adsorbate-free Cu(111), surface Cu atom (bonded to H and 9 Cu; level with the adsorbate-free surface's top heavy atom; one of 6 alike) beside the adsorbed product of the step SiH3* → SiH2* + H* (earlier: SiH4 dissociates at its bond to H), coverage 1.14 × 10¹⁴ cm⁻²; PBEsol ΔSCF on r²SCAN+rVV10 geometries (remark: its lab check passed, but had no case like this; the product may have lower forms); Cu 2p3/2 binding energy (referenced to the Fermi level, calibrated to one measured line): 932.68 eV; Cu 2p3/2 core-level shift with respect to the substrate line: -0.13 eV